When a two-dimensional (2D) nanosheet of CuScAsCl in R3m, No. 160 (N = 2 layers) is calculated with DFT-r2SCAN, the average DOS within approximately ±0.2 eV of the Fermi level is 0.876 states/eV per atom. When the (110) surface of B2 ScCu in Pm-3m (13.8 Å film) is calculated with optB86b-vdW, the average DOS within approximately ±0.2 eV of the Fermi level is 0.891 states/eV per atom.